First-principles data

When Ti_{Ga} in CuAu-ordered Ga₀.₅Al₀.₅As (an ordered alloy) is calculated with hybrid DFT (HSE06), the shortest Ti–As bond length, q = +1 is 2.47 Å, the Δr(Ti) from the lattice site, q = +1 is 0.03 Å, the shortest Ti–As bond length, q = -1 is 2.55 Å and the Δr(Ti) from the lattice site, q = -1 is 0.01 Å.